Calculated properties

- Sc2Pt2In in P4/mbm: PET-OMat-S (machine-learned potential) volume 19.4 Å^3/atom
- Ir6NiGa5, (001) film, ~13 Å slab cut parallel to {110} of the cubic parent structure, with In occupying the outermost Ga sites: DFT (PBEsol) average nearest-neighbor distance ⟨dNN⟩ 2.537 Å, separation of the outermost nuclei along the surface normal 11.83 Å, shortest interatomic distance between a substituted site and the remainder of the film 2.729 Å
- KInS in Cmcm, Se substituting for S, 1 in 12: rVV10 theoretical HOMO-LUMO gap 0.000 eV
- tetragonal Rb4OBr2(001) in No. 139, 8.5 Å thick: r2SCAN meta-GGA electron affinity χ 1.04 eV